Computed values

1. AlGaInP3 (space group P3m1), (0001) in-plane biaxial strain of +3%: PBE calculated band gap 0.9 eV
2. ScYAlN3 (space group I4mm): PBE V/N 12 A^3/atom